- Ir₃Ru₃V₂ (R3̄m, rhombohedral), strained +5.4% in shear between [0001] and [112̄0]: optB88-vdW calculated bandgap 0.00 eV
- Ni₅Cu₅Co₂ (C2/m, monoclinic): PBEsol+DMFT calculated bandgap 0.00 eV
- CoLiSe₂ (R3̄m, rhombohedral): HSE03 calculated bandgap 0.89 eV
- Pb₇Gd₃ (Cmmm, orthorhombic): hybrid DFT (HSE06) calculated bandgap 0.00 eV
- IrFe₄Ti (F4̄3m, cubic), moments aligned ↑↑↓↓: TM calculated bandgap 0.00 eV
- Hg₂Cd₅STe₆ (Cm, monoclinic), +1.2% biaxial strain parallel to (001): hybrid DFT (HSE06) calculated bandgap 0.98 eV
- Sn₂ZrS₆ (P3̄1c, trigonal): HSE06+D3(BJ) calculated bandgap 1.42 eV
- BiIn₄As₂ (P1, triclinic), cell parameters taken from Sn₄BiAs₂: rev-vdW-DF2 calculated bandgap 0.00 eV
- HfSnS2Se2 (P-3m1): PBE0 calculated bandgap 2.19 eV
- Cu₃AsSe₄ (P4̄3m, cubic): HSEsol calculated bandgap 0.00 eV; vs measured: Cu3AsSe4 (I-42m): band gap = 0.88 eV (298 K)
- rock salt indium phosphide, at 1 GPa: hybrid DFT (HSE06) calculated bandgap 0.00 eV; vs measured: InP (F-43m) at ambient pressure: band gap = 1.34 eV (298 K)
- MnFe2Al (P4/mmm): HISS calculated bandgap 0.00 eV